Hf₂Zr₂S₅Te₃ (space group #1), neutral sulfur vacancy (V_S) (site 2 of 5), 24-atom host supercell
functional: r2SCAN+D3(BJ)
mean radial displacement of the defect's first coordination shell (positive outward): 0.098 Å
maximum host-atom displacement: 0.114 Å

Ba2CaAg2S4 (space group C2/m), neutral Ca vacancy, 36-atom cell
functional: DFT (PBEsol)
mean radial displacement of the defect's first coordination shell (positive outward): 0.164 Å
maximum host-atom displacement: 0.455 Å

Zr2TiSn (space group P4/mmm), neutral Ti vacancy, 32-atom cell
functional: r2SCAN meta-GGA
mean radial displacement of the defect's first coordination shell (positive outward): -0.006 Å
maximum host-atom displacement: 0.047 Å

CaCu₄In (space group #216), neutral calcium vacancy (V_Ca), 24-atom host supercell
functional: r2SCAN meta-GGA
mean radial displacement of the defect's first coordination shell (positive outward): -0.095 Å
maximum host-atom displacement: 0.367 Å

Hf₄CuSi (space group #124), neutral silicon vacancy (V_Si), 24-atom host supercell
functional: r2SCAN meta-GGA
mean radial displacement of the defect's first coordination shell (positive outward): 0.006 Å
maximum host-atom displacement: 0.048 Å

SrNbO3 (space group I4/mcm), neutral O vacancy (4-fold site), 40-atom cell
functional: r2SCAN meta-GGA
mean radial displacement of the defect's first coordination shell (positive outward): -0.056 Å
maximum host-atom displacement: 0.149 Å

Y₃Ag₂Al (space group #164), neutral silver vacancy (V_Ag), 36-atom host supercell
functional: r2SCAN meta-GGA
mean radial displacement of the defect's first coordination shell (positive outward): -0.022 Å
maximum host-atom displacement: 0.118 Å

MgAgSn (space group #216), neutral tin antisite on the silver site (Sn_Ag), 24-atom host supercell
functional: r2SCAN meta-GGA
mean radial displacement of the defect's first coordination shell (positive outward): 0.173 Å
maximum host-atom displacement: 0.228 Å

WPtAl (space group #119), neutral tungsten vacancy (V_W) (next to 6 Al, 4 Pt and 2 W), 24-atom host supercell
functional: r2SCAN meta-GGA
mean radial displacement of the defect's first coordination shell (positive outward): -0.043 Å
maximum host-atom displacement: 0.405 Å

La₂PtZn₃Ga₄ (space group #115), neutral gallium vacancy (V_Ga) (site 2 of 3), 40-atom host supercell
functional: r2SCAN meta-GGA
mean radial displacement of the defect's first coordination shell (positive outward): -0.063 Å
maximum host-atom displacement: 0.073 Å

Ca3YNi8 (space group Cm), neutral Ca vacancy (next to 3 Ca, 12 Ni and 1 Y), 36-atom cell
functional: r2SCAN meta-GGA
mean radial displacement of the defect's first coordination shell (positive outward): -0.048 Å
maximum host-atom displacement: 0.571 Å

AgCu₂Al₅ (space group #8), neutral aluminum vacancy (V_Al) (next to 8 Al and 5 Cu), 24-atom host supercell
functional: r2SCAN meta-GGA
mean radial displacement of the defect's first coordination shell (positive outward): -0.034 Å
maximum host-atom displacement: 0.126 Å

Ti3W5 (space group C2/m), neutral W vacancy (next to 2 Ti and 12 W), 24-atom cell
functional: r2SCAN meta-GGA
mean radial displacement of the defect's first coordination shell (positive outward): -0.018 Å
maximum host-atom displacement: 0.062 Å

Ti₄SiC₂S (space group #187), neutral silicon vacancy (V_Si), 32-atom host supercell
functional: r2SCAN meta-GGA
mean radial displacement of the defect's first coordination shell (positive outward): 0.019 Å
maximum host-atom displacement: 0.169 Å

YSc₆InN₈ (space group #160), neutral scandium vacancy (V_Sc) (site 4 of 6), 48-atom host supercell
functional: r2SCAN meta-GGA
mean radial displacement of the defect's first coordination shell (positive outward): 0.160 Å
maximum host-atom displacement: 0.168 Å

HfSn₃SSe₇ (space group #156), neutral selenium vacancy (V_Se) (site 4 of 7), 36-atom host supercell
functional: r2SCAN+D3(BJ)
mean radial displacement of the defect's first coordination shell (positive outward): 0.059 Å
maximum host-atom displacement: 0.569 Å

W₂Mo₃S₄Se₆ (space group #8), neutral sulfur vacancy (V_S) (site 1 of 4), 30-atom host supercell
functional: r2SCAN+D3(BJ)
mean radial displacement of the defect's first coordination shell (positive outward): -0.010 Å
maximum host-atom displacement: 0.129 Å

MgScAu₂ (space group #194), neutral gold vacancy (V_Au), 32-atom host supercell
functional: r2SCAN meta-GGA
mean radial displacement of the defect's first coordination shell (positive outward): -0.152 Å
maximum host-atom displacement: 1.360 Å

Ru₄Ir₅ (space group #139), neutral ruthenium vacancy (V_Ru), 27-atom host supercell
functional: r2SCAN meta-GGA
mean radial displacement of the defect's first coordination shell (positive outward): 0.020 Å
maximum host-atom displacement: 0.033 Å

MgCu₈In₃ (space group #156), neutral indium vacancy (V_In) (next to 12 Cu, 3 In and 1 Mg), 36-atom host supercell
functional: r2SCAN meta-GGA
mean radial displacement of the defect's first coordination shell (positive outward): -0.060 Å
maximum host-atom displacement: 0.402 Å

Co₈Ge (space group #139), neutral germanium antisite on the cobalt site (Ge_Co) (next to 11 Co and 1 Ge), 27-atom host supercell
functional: r2SCAN meta-GGA
mean radial displacement of the defect's first coordination shell (positive outward): 0.037 Å
maximum host-atom displacement: 0.126 Å

RhCoAl₂ (space group #225), neutral rhodium antisite on the cobalt site (Rh_Co), 32-atom host supercell
functional: r2SCAN meta-GGA
mean radial displacement of the defect's first coordination shell (positive outward): 0.033 Å
maximum host-atom displacement: 0.033 Å

Sr₃PdGa₃ (space group #2), neutral strontium vacancy (V_Sr) (next to 5 Ga and 3 Pd), 28-atom host supercell
functional: r2SCAN meta-GGA
mean radial displacement of the defect's first coordination shell (positive outward): -0.099 Å
maximum host-atom displacement: 1.028 Å

VPd₁₄Al (space group #123), neutral vanadium antisite on the palladium site (site 4 of 5), 32-atom host supercell
functional: r2SCAN meta-GGA
mean radial displacement of the defect's first coordination shell (positive outward): -0.008 Å
maximum host-atom displacement: 0.111 Å

Ga₃PAsSb (space group #156), neutral arsenic vacancy (V_As) (site 1 of 2), 36-atom host supercell
functional: r2SCAN meta-GGA
mean radial displacement of the defect's first coordination shell (positive outward): -0.327 Å
maximum host-atom displacement: 0.372 Å

Y₃AuAl₃Si₂ (space group #157), neutral silicon vacancy (V_Si), 27-atom host supercell
functional: r2SCAN meta-GGA
mean radial displacement of the defect's first coordination shell (positive outward): -0.020 Å
maximum host-atom displacement: 0.084 Å

PbSi₂C₃ (space group #156), neutral carbon vacancy (V_C) (site 4 of 6), 36-atom host supercell
functional: r2SCAN meta-GGA
mean radial displacement of the defect's first coordination shell (positive outward): -0.032 Å
maximum host-atom displacement: 0.353 Å

Au₂Al (space group #141), neutral gold antisite on the aluminum site (Au_Al), 30-atom host supercell
functional: r2SCAN meta-GGA
mean radial displacement of the defect's first coordination shell (positive outward): 0.059 Å
maximum host-atom displacement: 0.154 Å

TaNb7P8 (space group Cmm2), neutral Ta-on-Nb antisite (site 3 of 4), 32-atom cell
functional: r2SCAN meta-GGA
mean radial displacement of the defect's first coordination shell (positive outward): -0.004 Å
maximum host-atom displacement: 0.006 Å

TaWRu₆ (space group #123), neutral tantalum antisite on the tungsten site (Ta_W), 32-atom host supercell
functional: r2SCAN meta-GGA
mean radial displacement of the defect's first coordination shell (positive outward): 0.029 Å
maximum host-atom displacement: 0.030 Å

Cs₂LuAgCl₆ (space group #225), neutral cesium vacancy (V_Cs), 40-atom host supercell
functional: r2SCAN meta-GGA
mean radial displacement of the defect's first coordination shell (positive outward): 0.095 Å
maximum host-atom displacement: 0.096 Å

Ga₃Al₂N₂As₃ (space group #8), neutral gallium vacancy (V_Ga) (site 3 of 3), 40-atom host supercell
functional: r2SCAN meta-GGA
remark: doubtful: the result may have an error that comes from the set-up or the analysis
mean radial displacement of the defect's first coordination shell (positive outward): 0.420 Å